First-principles data

Compound; Symmetry; Case; Functional; Remark; Result
gas-phase dissociation GaMe2(CH2SiMe3) → GaMe(CH2SiMe3) + CH3; -; -; r2SCAN-D4//ωB97X-D3(BJ); not checked against measurements; bond cleavage energy at 0 K 2.99 eV
initially bare Si0.5Ge0.5(100), with buckled dimers (p(2×2)), after adsorbing 1.6 HCl per nm²; -; removal of one surface atom as SiCl(g), A = 1.23 nm² per surface cell; HSE06//r2SCAN+rVV10; "not checked against measurements; an upper bound; one random arrangement of the alloy"; removal energy of the most easily removed site found, with surface species providing any ligands 4.90 eV
amorphous In-Ga-Zn oxide (In:Ga:Zn = 1:3:2); -; "Ga atom (neighbours O at 1.85, 1.88, 1.90, 2.00 and 2.25 Å; nearest metal Zn at 2.88 Å; 3.88 Å from the defect) at an O vacancy (charge +1; the missing O was bonded to 3 Ga; nearest metals Ga at 1.7 Å, Ga at 1.9 Å, Ga at 2.2 Å, Ga at 3.4 Å and Ga at 3.5 Å)"; LAK on r2SCAN geometries; "not checked against measurements; a learned potential made the glass; the isotropic part lacks core polarization; this form is never the stable one in HSE06"; "⁶⁹Ga isotropic hyperfine coupling constant 15.5 MHz; ⁶⁹Ga principal hyperfine coupling (smallest in magnitude) 14.6 MHz; ⁶⁹Ga hyperfine tensor eigenvalue of second-largest magnitude 15.0 MHz; largest-magnitude principal value of the ⁶⁹Ga hyperfine tensor 16.9 MHz"
gas-phase reaction TiF4 + SiH4 → TiHF3 + SiH3F; -; -; transition-state theory on ωB97M(2)//PBE0-D3(BJ); not checked against measurements; "log10 of the pseudo-first-order rate constant in s⁻¹ at 100 Pa of co-reactant and 200 °C -8.8; log10 of the pseudo-first-order rate constant in s⁻¹ at 100 Pa of co-reactant and 300 °C -6.6; log10 of the pseudo-first-order rate constant in s⁻¹ at 100 Pa of co-reactant and 400 °C -5.1"
diamond cubic Si; Fd-3m; Pt on Si's site next to interstitial C, charge +1, spin 1/2, about Cs symmetry, nucleus: Si with 1 C at 1.84 Å, 3 Si at 2.33 to 2.44 Å and 1 Pt at 2.68 Å, 1.84 Å from the atom with the most spin; PBEsol on HSE06 geometries; the isotropic part lacks core polarization; "isotropic hyperfine constant a(²⁹Si) 14.2 MHz; anisotropic HF interaction constant b for ²⁹Si (defined by A∥ = a + 2b) 0.79 MHz"
dissociative attachment process e + SFBr → Br + SF⁻ in the gas phase; -; -; r2SCAN-D4//ωB97X-D3(BJ); not checked against measurements; thermochemical threshold Eth(0 K) 0.26 eV
indium(III) phosphide (InP); -; missing indium atom, charge -2, spin 1/2, about C3v symmetry, nucleus: In with 4 P at 2.51 to 2.59 Å, 4.9 Å from the atom with the most spin, mean of 6 alike; PBEsol on HSE06 geometries; the isotropic part lacks core polarization; "¹¹⁵In isotropic hyperfine constant -8.64 MHz; anisotropic ¹¹⁵In hyperfine interaction constant b (A∥ = a + 2b) 0.17 MHz"
a-Al2O3 (7.2 OH/nm²); -; "reaction O-H* + Mo(NMe2)4 → O-Mo(NMe2)3* + HNMe2 (Mo(NMe2)4 = tetrakis(dimethylamido)molybdenum) at a full inhibitor layer of bis(dimethylamino)dimethylsilane (bound by SiMe2(NMe2)2 + H* → SiC4H12N* + C2H7N; 1.8 per nm²), 1.11 nm² slab cell, gas phase at 10 Pa"; transition-state theory on HSE06-D3(BJ)//r2SCAN+rVV10; "not checked against measurements; from a constrained structure, not a true saddle; its electronic state is in doubt; one patch of a glass that a learned potential made; the slab has a lower form; with estimated vibrations"; "log₁₀ of the net reaction rate per surface site (s⁻¹) at 150 °C, side reactions ignored -9.6; log₁₀ of the net reaction rate per surface site (s⁻¹) at 250 °C, side reactions ignored -8.8; log₁₀ of the net reaction rate per surface site (s⁻¹) at 350 °C, side reactions ignored -8.2"
SiO(a) → O(a) + Si(a) dissociation step on the Al-terminated RuAl(100) facet; -; -; rev-vdW-DF2; not checked against measurements; ΔE of reaction with adsorbates at infinite separation 0.13 eV
quartz (silicon dioxide); P3_221; zinc at the silicon position, total spin moment of 0 μB in the 0 charge state and 1 μB in the -1 charge state; r²SCAN; "the spin is unsure; a lower electronic state was found; one vibration describes it poorly; such barriers missed their lab check, and real ones can be far lower"; Eb,p (classical, CC diagram, q = -1 before capture) 0.09 eV
clean ruthenium (0001) surface; -; "reaction Ru(tmm)(CO)3 → Ru(tmm)(CO)2* + CO* (Ru(tmm)(CO)3 = tricarbonyl(trimethylenemethane)ruthenium) at a full inhibitor layer of N,N-dimethylaniline (bound by PhNMe2 → C8H10N* + ½ H2; 1.9 per nm²), 1.57 nm² slab cell, gas phase at 10 Pa"; transition-state theory on r2SCAN+rVV10; "not checked against measurements; from a constrained structure, not a true saddle; the inhibitors move aside, over an unknown barrier; the top may be a constrained point on the way into the layer; with estimated vibrations"; "log₁₀ of the net reaction rate per surface site (s⁻¹) at 150 °C, side reactions ignored -8.4; log₁₀ of the net reaction rate per surface site (s⁻¹) at 250 °C, side reactions ignored -7.0; log₁₀ of the net reaction rate per surface site (s⁻¹) at 350 °C, side reactions ignored -6.1"
SiBr3N(CH3)2* → SiBr2N(CH3)2* + Br* on the Si-terminated (10-11) surface of hexagonal MoSi2; -; -; r2SCAN+rVV10//rev-vdW-DF2; "the same calculation in rev-vdW-DF2 missed its lab check; the saddle is mainly another motion than the bond's breaking"; "transition-state energy relative to the adsorbed reactant 0.66 eV; saddle-point energy with respect to the gaseous reactant -0.09 eV"
amorphous InGaZnO4 (cooled at 270 K/ps); -; "Zn atom (bonded to 4 O; 2.61 Å from the defect) at interstitial H (charge +1; as a hydroxyl; nearest metals Zn at 2.6 Å, Zn at 2.6 Å, Zn at 2.7 Å, In at 2.9 Å and Ga at 3.1 Å)"; r²SCAN; "such values missed their lab check; a learned potential made the glass"; "⁶⁷Zn C_Q 35.2 MHz; asymmetry parameter η of the electric field gradient tensor 0.12"
the reaction SiH2I2* → SiHI2* + H* on Ni/Si-terminated NiSi(010) (axes b < a < c); -; -; rev-vdW-DF2; this method missed its lab check; "transition-state energy relative to the adsorbed reactant 0.06 eV; saddle-point energy with respect to the gaseous reactant -1.24 eV"
a-GaZnO (Ga:Zn = 1:5); -; O atom (bonded to 1 Ga and 2 Zn at 1.90 to 1.96 Å), defect-free quenched configuration #2; r²SCAN; "such values missed their lab check; a learned potential made the glass"; "¹⁷O NMR quadrupolar coupling parameter C_Q 5.79 MHz; asymmetry parameter η of the electric field gradient tensor 0.87"
amorphous indium gallium zinc oxide with an atomic ratio of In:Ga:Zn = 4:1:1; -; O atom (bonded to 3 In and 1 Zn at 2.11 to 2.19 Å), defect-free quenched configuration #3; r2SCAN with semicore states; "such values missed their lab check; a learned potential made the glass"; ¹⁷O NMR quadrupolar coupling parameter C_Q 1.06 MHz
In2O3 with an amorphous structure; -; "O atom (bonded to 4 In; 2.92 Å from the defect) at an O vacancy (charge +2; the missing O was bonded to 4 In; nearest metals In at 2.0 Å, In at 2.4 Å, In at 2.5 Å, In at 2.7 Å and In at 3.2 Å)"; r²SCAN; "such values missed their lab check; a learned potential made the glass; includes a lasting rearrangement of the glass"; "¹⁷O NMR quadrupolar coupling parameter C_Q 2.59 MHz; asymmetry parameter η of the electric field gradient tensor 0.40"
a-HfO2 (6.7 OH/nm²); -; "surface Hf atom (bonded to 6 O, and to As of the adsorbate; 3.3 Å below the adsorbate-free surface's top heavy atom) beside intact adsorbed AsH3, surface concentration Γ = 0.84 nm⁻²"; PBEsol ΔSCF on r2SCAN+rVV10 geometries; "its lab check passed, but had no case like this; one small patch, and a learned potential made the glass; less sure for a transition metal in a compound"; Hf 4f7/2 BE shift from the substrate signal 0.22 eV
Si-H cleavage by HF2⁻(aq) in Si(OH)F2-H; -; associative pathway, 3 additional explicit waters, etchant concentration 1 mol/L; ωB97M-V/SMD//B3LYP-D4; this method missed its lab check; "reactant complex (RC) electronic energy relative to infinitely separated reactants -36.5 kJ mol⁻¹; electronic energy of TS1 (Si–F bond formation) relative to the isolated reactants -42.1 kJ mol⁻¹; electronic energy of the first intermediate (adduct) relative to the separated reactants -72.9 kJ mol⁻¹; electronic energy of the second transition state relative to the separated reactants (Si-F forms and H transfer) -41.2 kJ/mol; electronic energy of the addition intermediate Int2 relative to the separated-reactant asymptote -52.6 kJ mol⁻¹; electronic energy of the third transition state relative to the separated reactants (Si-H breaks and H transfer) -27.9 kJ/mol"
P21/c monoclinic phase of HfO2 with Ba dopants at 3.12% of cation sites and charge-neutralizing O vacancies at 1.56% of sites; -; lattice-matched to the polar phase's (111) plane under 0% biaxial strain, own minimum-energy orientation, cation disorder from a single Hf31BaO63 SQS; r2SCAN+rVV10; the monoclinic phase is strongly distorted; "mean Born dynamical charge of Ba 2.89 e; mean Born dynamical charge of Hf 5.17 e; mean Born dynamical charge of O -2.59 e"
gas-phase electron-impact dissociative ionization BHBr + e⁻ → H⁺ + BBr + 2e⁻; -; -; PBE0-D3(BJ)//ωB97X-D3(BJ); not checked against measurements; thermochemical threshold Eth(0 K) 16.58 eV
amorphous indium gallium zinc oxide with an atomic ratio of In:Ga:Zn = 10:1:1; -; "In atom (bonded to 6 O; 3.31 Å from the defect) at an O vacancy holding one H (charge +1; as H on metal; the missing O was bonded to 3 In; nearest metals In at 1.9 Å, In at 2.2 Å, In at 2.8 Å, In at 3.3 Å and In at 3.6 Å)"; r²SCAN; "not checked against measurements; a learned potential made the glass; without the cell's charged background, about 0.2 eV higher per unit of positive charge; with the core hole its sign may differ"; "initial-state indium 1s core-electron binding energy minus its mean value in the film without defects -0.08 eV; ΔEB(In 1s, initial state) with respect to the same site in the defect-free cell 0.19 eV"
the aqueous cleavage of the Si-F bond of SiH2(SiH3)-F (a cluster model of silicon after a halogen's etch) by acid hydrolysis with H3O⁺; -; 3 further explicit waters, etchant at 1 mol/L, associative path; r2SCAN-D4/SMD//B3LYP-D4; "this method missed its lab check; probably too high, as the hydronium must stay beside the bond"; "ΔGRC relative to isolated reactants (T = 25 °C) 36.5 kJ mol⁻¹; Gibbs free energy of the intermediate (adduct) relative to the separated reactants at 25 °C 48.6 kJ mol⁻¹; ΔG‡ of the second TS (Si–F scission with H transfer, 25 °C) measured from the separated reactants 70.8 kJ mol⁻¹; Gibbs free energy of the product complex relative to the separated reactants at 25 °C 56.7 kJ mol⁻¹"
tin vacancy in free-standing single-layer 1T-SnSe2; -; -; r2SCAN+rVV10; "the carrier is lower when delocalised; such values missed their lab check"; "transition level ε(2-/1-) measured from the VBM 1.65 eV; transition level ε(2-/1-) measured down from the CBM -0.55 eV; CTL (-1/-2) w.r.t. vacuum -4.69 eV"
a single Co adatom on bare TiN(100); -; -; transition-state theory on r2SCAN+rVV10; "this method missed its lab check on barriers; functionals disagree on its spin"; "Γ_hop per path in the easiest direction at 25 °C 2.1e+08 s⁻¹; Γ_hop per path in the easiest direction at 100 °C 1.3e+09 s⁻¹; Γ_hop per path in the easiest direction at 250 °C 1e+10 s⁻¹; Γ_hop per path in the easiest direction at 400 °C 3.2e+10 s⁻¹"
process H2O + Si(GeH3)(OSiH3)3 → Si(OH)(OSiH3)3 + GeH4 in the aqueous phase; -; purely implicit solvation in pure water, undissociated molecules at 1 M; r2SCAN-D4/SMD//B3LYP-D4; checked against only a few measurements; ΔG_rxn at 25 °C -109.7 kJ mol⁻¹
breakdown of Al(CH2CHCH2)(CH3) already adsorbed on Al/Ir-terminated IrAl(110) into Al(CH3)* and CH2CHCH2*; -; -; rev-vdW-DF2; -; "dTS(Al-C), breaking bond 2.94 angstrom; magnitude of the imaginary vibrational wavenumber at the saddle point, slab kept rigid 126 cm-1; net charge on the adsorbate at the saddle point (Bader partitioning) 0.55 e; ΔZPE‡ (forward) -0.02 eV"
the aqueous cleavage of the Si-O bond of Si(CH3)(OH)2-OSiH3 (a cluster model of a low-k organosilicate) by HF with acetic acid; -; 3 further explicit waters, etchant at 1 mol/L, its parts already together, associative path; r2SCAN-D4/SMD//B3LYP-D4; this method missed its lab check; "ΔGRC relative to isolated reactants (T = 25 °C) 9.3 kJ mol⁻¹; free energy of the Si–F bond-forming transition state TS1 relative to the isolated reactants at 25 °C 50.1 kJ mol⁻¹; Gibbs free energy at 25 °C of adduct intermediate Int1 referenced to the infinitely separated reactants 42.4 kJ mol⁻¹; Gibbs free energy of the second intermediate (adduct) relative to the separated reactants at 25 °C 27.6 kJ mol⁻¹; ΔG(separated reactants → TS3, 25 °C) for Si–O cleavage coupled with 2 H transfers 45.7 kJ mol⁻¹; Gibbs free energy of the product complex relative to the separated reactants at 25 °C 3.4 kJ mol⁻¹"
Sb substituting for one Si atom in the outermost atomic layer of Si-terminated CoSi2(111); -; -; rev-vdW-DF2; -; "height h of Sb above the top atoms of the bare surface 0.58 angstrom; off-site displacement of Sb 0.58 angstrom; shortest Sb–Co distance 2.53 angstrom; shortest Sb–Si distance 2.98 angstrom; atoms-in-molecules (AIM) charge of antimony 0.28 e; maximum relaxation distance of any host atom 0.05 angstrom"
N atom adsorbed on the clean Ta(110) surface; -; at an adsorbate coverage of 0.81 per square nanometre; vdW-DF2; -; length of the shortest adsorbate-to-surface N-Ta bond 2.06 angstrom
Al lattice-matched in-plane to an Ag(111) substrate; -; 2 ML; r2SCAN+rVV10; -; "vacuum level relative to the Fermi level 4.13 eV; minimum first-layer–substrate Ag distance 2.75 angstrom; Bader charge q per atom, first atomic layer 0.40 e; magnitude of the Hirshfeld spin population N↑ − N↓ per atom in the top layer 0.00 μB"
Ruddlesden-Popper Sr4Ti3O10; -; (001) film at +3% biaxial strain, space group Aea2, the ideal Ruddlesden-Popper cell's axes a ≤ b; LDA; "not checked against measurements; the Ruddlesden-Popper cell can't hold tilts that may lower it; the cell is polar, so this may be a frozen ferroelectric's response"; P_ion (formal charges) 22.2 μC cm⁻²